First-principles data

| compound | symmetry | case | functional | remark | result |
|---|---|---|---|---|---|
| CuAl$_{7}$ | C2/m, no. 12 | Cd$_{Al}$ (site 1 of 4), 1 in 21 | PBEsol | - | substitution energy 0.65 eV |
| ordered PbBr$_{0.5}$I$_{1.5}$ | P3m1, no. 156 | V$_{Pb}^{0}$ (next to 3 Br and 3 I), 24-atom cell | PBE+D3(BJ) | doubtful: the moment doesn't fit the electron count, so bands are partly filled on this k-mesh | net spin moment of the cell 1.884 μB; largest spin moment on one atom 0.222 μB |